Computed values

Within DFT-r2SCAN, an O atom (bonded to 2 In and 1 Ga at 1.83 to 2.23 Å) in low-density amorphous structure of InGaZnO<sub>4</sub> at 5.53 grams per cubic centimetre (quenched structure 5, no defects) (remark: such values missed their lab check; a learned potential made the glass) is found to have a quadrupole coupling C_Q of ¹⁷O of 5.70 MHz and a field-gradient asymmetry η of 0.64.
An O atom (bonded to 1 In and 3 Zn; 2.71 Å from the defect) at interstitial H (charge -1; as H on metal; nearest metals Zn at 1.7 Å, In at 2.1 Å, Zn at 2.3 Å, Ga at 2.6 Å and In at 3.2 Å) in amorphous 1:1:2 indium-gallium-zinc oxide was studied in HSE06 on r²SCAN geometries (remark: such values missed their lab check; a learned potential made the glass; usually not the lowest form at this charge), where its quadrupole coupling C_Q of ¹⁷O equals -2.99 MHz.
Within r²SCAN with semicore states, an O atom (bonded to 2 Ga and 2 Zn at 1.84 to 2.18 Å) in amorphous Ga-Zn oxide (Ga:Zn = 1:1) (defect-free, quenched sample 2) (remark: such values missed their lab check; a learned potential made the glass) is found to have a quadrupole coupling C_Q of ¹⁷O of 3.40 MHz.